ωB97M-V//r²SCAN+rVV10 predicts that the ligand transfer F* + Zn(C2H5)2 → C2H5* + ZnF(C2H5), which hands C2H5 to a top Al atom (originally bonded to 5 F) on five-coordinate site of α-AlF3(01-12) (periodic surface cell, 1.92 nm² in area) (remark: r2SCAN+rVV10 missed its lab check on barriers; a lower path may exist; the product has a lower form) has an overall barrier height with desorption, max(Ej − Ei) for state j after state i of 3.02 eV.
r²SCAN+rVV10 predicts that the reaction O-H* + Al(acac)3 → O-Al(acac)2* + Hacac (first ligand exchange) on hydroxylated α-Al2O3(0001), with 15.3 bridging OH per nm² (simulation box cross-sectional area: 1.37 nm2) (remark: this method missed its lab check on barriers; a higher saddle may lie on the way; other bonds change too) has an overall kinetic barrier (largest E_later − E_earlier over all pairs of states, counting desorption) of 1.51 eV.
RPBE//r²SCAN+rVV10 predicts that the ligand transfer F* + AlCl(CH3)2 → Cl* + AlF(CH3)2, which hands Cl to a top Zr atom (originally bonded to 5 F and 3 O; already with 1 Cl in place of as many F) on F-covered monoclinic ZrO2(-111), 18.0 F atoms/nm² (periodic surface cell, 1.33 nm² in area) (remark: r2SCAN+rVV10 missed its lab check on barriers; a lower path may exist; a more strongly bound state lies off this path; the ligand ends on another atom; the starting surface has a lower form; the surface is metastable, as it has a lower form) has an overall barrier height with desorption, max(Ej − Ei) for state j after state i of 0.97 eV.
BEEF-vdW on rescaled rev-vdW-DF2 geometries predicts that near-surface O out-diffusion in tetragonal WSi2(112) (Si-terminated) (weakest-bound O_ads of 4 per cell (4.8 atoms nm⁻²), starting 2.15–4.3 Å below the surface and ending in the first 2.15 Å below it, both at minimum-energy sites, coadsorbates staying on the surface) (remark: not checked against measurements; a lower route may have been missed) has an overall classical barrier height (ZPE excluded) of 0.74 eV.